Computed values

Task: estimate the r2SCAN on HSE06 geometries result for hafnium-site tin adjacent to hafnium-site tungsten in baddeleyite-type HfO₂ (charge -2, spin 1, about C1 symmetry, nucleus: O with 3 Hf at 2.15 to 2.21 Å and 1 W at 2.16 Å, 2.16 Å from the atom with the most spin) (remark: in a test radical the isotropic part was over 25% off the all-electron value).
Answer: isotropic ¹⁷O HFCC -4.39 MHz and ¹⁷O anisotropic HFCC A_aniso (A∥ = A_iso + 2A_aniso) -1.98 MHz

Task: estimate the HSE result for zirconium-site lead in baddeleyite (ZrO₂) (charge +1, spin 1/2, about C1 symmetry, nucleus: O with 2 Zr at 2.08 to 2.13 Å, 1 O at 2.31 Å and 1 Pb at 2.49 Å, with the most spin).
Answer: isotropic ¹⁷O HFCC -50.9 MHz, ¹⁷O anisotropic HFCC A_aniso (A∥ = A_iso + 2A_aniso) -86.4 MHz, ¹⁷O quadrupole coupling constant -10.5 MHz, asymmetry parameter η 0.29, local spin population from Voronoi analysis 0.553 electrons and s-orbital spin population in the atom's PAW sphere 0.010 electrons

Q: What does HSE give for oxygen-site carbon adjacent to aluminum-site silicon in sapphire (Al₂O₃) (charge +1, spin 1, about C1 symmetry, nucleus: O with 4 Al at 1.85 to 2.03 Å, 2.58 Å from the atom with the most spin)?
A: The isotropic ¹⁷O HFCC is -18.0 MHz, the ¹⁷O anisotropic HFCC A_aniso (A∥ = A_iso + 2A_aniso) is -5.82 MHz, the ¹⁷O quadrupole coupling constant is 2.58 MHz, the asymmetry parameter η is 0.29, the local spin population from Voronoi analysis is 0.070 electrons and the s-orbital spin population in the atom's PAW sphere is 0.005 electrons.